First-principles data

We ran r²SCAN-L on V_{O}^{0} in SrRhCoO6 (strontium rhodium cobalt oxide) (space group P312) (27-atom supercell) and found that its electronic density of states near the Fermi level (within about 0.4 eV) is 0.520 states/eV per atom, its near-E_F spin polarization is -31.42 %, its net magnetic moment of the simulation cell (spin only) is 5.977 Bohr magnetons and its maximum spin magnetic moment on a single atom is 0.973 Bohr magnetons. When Ni_{Ti} in NiAs-type TiSe (on 1 of 18 sublattice sites) is calculated with r²SCAN, the electronic density of states near the Fermi level (within about 0.4 eV) is 0.735 states/eV per atom. We ran DFT-LDA on Zr_{Ti}^{0} in Hf3ZrTi2N6 (hafnium zirconium titanium nitride) (space group P4/mmm) (relative to the pure elements, supercell of 48 atoms) (remark: doubtful: it includes the strain energy of another functional's geometry) and found that its E_f is -0.41 eV. When Y6VO12 (yttrium vanadium oxide) (space group R-3) is calculated with GGA-PBEsol, the near-E_F spin polarization is -21.71 % and the maximum spin magnetic moment on a single atom is 0.147 Bohr magnetons. We ran rVV10 on Se_{Te} (next to 3 Sb) in BiSb2Te3 (space group P-3m1) (on 1 of 24 sublattice sites) and found that its calculated HOMO-LUMO energy gap ΔE_HL is 0.030 eV. When the (100) surface of UNCl (space group P4/nmm) (15.3 Å film) is calculated with r²SCAN (remark: doubtful), the electronic density of states near the Fermi level (within about 0.2 eV) is 0.446 states/eV per atom and the near-E_F spin polarization is 100 %. When the (001) surface of Nb2VAu2 (space group I4/mmm) (15.2 Å film) is calculated with r²SCAN+SOC, the work function φ is 4.82 eV. When Ga_{Zn} in La2Ir4ZnGe3 (lanthanum iridium zinc germanide) (space group P-4m2) (on 1 of 4 sublattice sites) is calculated with PET-OMAD-S (machine-learned potential), the substitutional energy is -0.42 eV. When Vac_{Al}^{0} in V-Mn-Al compound V3Mn2Al2 (space group R-3m) (relative to the pure elements, supercell of 28 atoms) is calculated with r²SCAN (remark: doubtful: the cells may be in different spin or electronic states, so their differences needn't come from the stated change), the E_f is 2.92 eV. We ran GGA-PBEsol on a (11-20)-oriented slab of BaSrCuGe (barium strontium copper germanide) (~9 Å thick, indexed on the ordered crystal's axes, outermost Ba replaced by La) and found that its nearest-neighbor distance averaged over all atoms is 2.736 Å, its thickness excluding van der Waals radii is 6.466 Å and its substituent–host NN distance in the slab is 2.900 Å. When an ultrathin sheet of NbMoSe3Te (space group Pmn21) (number of layers: 3) is calculated with r²SCAN+rVV10 (remark: doubtful), the work function φ is 5.66 eV. When the (100) surface of CoAuCu4Sn6 (space group C2/m) (12.5 Å film) is calculated with SG4, the electronic density of states near the Fermi level (within about 0.2 eV) is 0.566 states/eV per atom.